Within r2SCAN on r2SCAN+rVV10 geometries, an O-site vacancy at the (010)-plane 180° domain wall in Pca2₁ orthorhombic HfO₂ (with the tetragonal pattern reversed and the polar layers in register, which is locally Pbca, at +1% biaxial strain across the polar axis, charge +2, defect at (0.25, 0.75, 0.25) of the non-polar parent's cell, 3-fold O site, one defect per 53 Å² of wall, wall moving with oxygen crossing the cation plane) (remark: not checked against measurements; uncorrected for its images' field, which can attract the wall) is found to have a ΔE‡ of the domain-wall step through the defect, easier direction of 1.014 eV, an activation energy for the domain wall to step through the defect (harder direction) of 1.082 eV, an overall DW propagation barrier across the defect site (easier direction) of 1.226 eV and a largest overall uphill energy for the domain wall to get past the defect, harder of the two directions of 1.226 eV.